LDA predicts that Mg<sub>2</sub>CdHgTe<sub>4</sub> (I-4) has a calculated smallest valence-to-conduction band gap at the same k-point of 0.914 eV. r²SCAN0 predicts that hexagonal La<sub>2</sub>O<sub>3</sub> has a calculated smallest valence-to-conduction band gap at the same k-point of 6.494 eV. Measurements on La2O3 (C-form, Ia-3) find an optical gap of 5.6 eV (film, onset of strong absorption, UV absorption edge). DD-PBE0+SOC predicts that Hf<sub>2</sub>TiS<sub>3</sub>Se<sub>3</sub> (R3) has a calculated smallest valence-to-conduction band gap at the same k-point of 1.049 eV. PBE0 gives HfPtSi (F-43m) a calculated smallest valence-to-conduction band gap at the same k-point of 3.527 eV.